crystal, space group, case, method, remark, "change in the relaxed work of separation per Li atom (its segregation energy from the crystal to the new surface, negative if it embrittles) [eV]", relative change in the relaxed work of separation (from the pure crystal's) [%]
Co, P63/mmc, "(0001) cleavage with Li replacing Co atoms at the fracture plane, Γ_Li = 4.78 nm⁻² (1 per 4 primitive 2D cells), cell charge q = 0, cleaved between atomic planes spaced by 1.98 Å", r²SCAN+rVV10 on rescaled PBEsol geometries, the same calculation in PBEsol missed its lab check, -1.01, -15.0